- sodalite-type Mg₄P₆N₁₂S, V(S), at the defect's most favorable μ limit: r2SCAN with HSE06 band edges (remark: further charges may be stable) E_f(q = +2, E_F = E_VBM) -3.10 eV, E_f(q = +1, E_F = E_VBM) -1.12 eV, E_f(q = 0, E_F = E_VBM) 1.56 eV, E_f(q = -1, E_F = E_VBM) 6.96 eV, E_f(q = -2, E_F = E_VBM) 12.90 eV, E_f(q = -3, E_F = E_VBM) 19.34 eV
- 3C-SiC, P(Si), at the defect's most favorable μ limit: r2SCAN with HSE06 band edges (remark: further charges may be stable) E_f(q = +1, E_F = E_VBM) -1.44 eV, E_f(q = 0, E_F = E_VBM) 0.75 eV